[vdW-DF2] TiF4 adsorbed on bare TiN(100), coverage 0.86 per nm², intact: shortest bond from adsorbate Ti to surface N = 1.90 Å